Simulation summary

compound & space group & case & functional & remark & result & expt. \\
\hline
Mg$_2$Zn$_2$S$_3$Te & Cm & - & DFT-r2SCAN & - & volume 23.3 Å³/atom & - \\
MgPbS$_2$ & R$\bar{3}$m & - & PET-OMat-S (machine-learned potential) & - & elastic constant C44 40.54 GPa; Poisson's ratio (Hill average) 0.273; longitudinal speed of sound in a polycrystal 4.394 km/s; transverse speed of sound in a polycrystal 2.458 km/s; elastic Debye temperature 289.3 K & - \\
BaMnS$_2$O$_8$ & P321 & neutral Li interstitial (Li$_{\mathrm{i}}$), 36-atom simulation cell & BEEF-vdW & - & net spin moment of the cell 14 μB; largest spin moment on one atom 4.294 μB & - \\
Hf$_6$MnSn$_2$ & P$\bar{6}$2m & substitutional Bi on the Sn site (BiSn), 1/6 substitution & DFT (LDA) & doubtful: it includes the strain energy of another functional's geometry & substitution energy 0.58 eV & - \\
Mg2Cd2ZnS5 & Imm2 & (100) surface, 6.0 Å film & DFT-HSE06 & - & computed band gap 3.15 eV & - \\
YAg & Pm$\bar{3}$m & neutral Y on the Ag site (YAg), 32-atom simulation cell & DFT-r2SCAN & - & density of states within about 0.4 eV of the Fermi level 0.805 states/eV per atom & - \\
YCuS$_2$(001) & P2$_1$2$_1$2$_1$ & 18.5 Å thick layer & HISS & - & electron affinity 4.09 eV & - \\
Nb6PtGe & Pm-3 & - & r2SCAN+SOC & - & density of states within about 0.4 eV of the Fermi level 1.145 states/eV per atom & - \\
Ba$_2$AgSbO$_6$(100) & I4/m & 11.2 Å thick layer & MACE-MPA-0 (machine-learned potential) & - & surface energy 0.71 J/m2 & - \\
Ir7Rh3 & C2/m & (010) surface, 3.8 Å film & DFT-PBEsol & - & work function 5.67 eV & - \\
Mn$_3$Cr$_4$Fe$_3$CoSi$_5$ & R3m & - & PBEsol+DMFT & - & computed band gap 0.00 eV & - \\
hexagonal La$_2$O$_3$(10$\bar{1}$1) & - & 11.8 Å thick layer & DFT-PBEsol & - & computed smallest direct gap 1.201 eV & La2O3 (C-form, Ia-3): optical gap 5.6 eV (film, onset of strong absorption, UV absorption edge) \\
Fe7Co5Ni2 & P4/mmm & Al substituting for Co (site 2 of 3), 10% Al & DFT-r2SCAN & - & density of states within about 0.4 eV of the Fermi level 0.689 states/eV per atom; spin polarisation near the Fermi level -60.45 %; net spin moment of the cell 61.16 μB; largest spin moment on one atom 3.185 μB & - \\
Cd$_5$ZnS$_2$Se$_4$(10$\bar{1}$0) & P31m & 12.6 Å thick layer & DFT-PBEsol & - & electron affinity 4.38 eV & - \\
MgHgZn2S4 & R3m & (11-20) surface, 5.9 Å film & DFT (LDA) & - & computed band gap 2.34 eV & - \\
NaLa$_2$NbO$_6$ & R3 & neutral Nb on the La site (NbLa) (site 2 of 2), 30-atom simulation cell & DFT-HSE06 & - & computed widest gap near the Fermi level 2.562 eV; computed gap between filled and empty levels 1.839 eV & - \\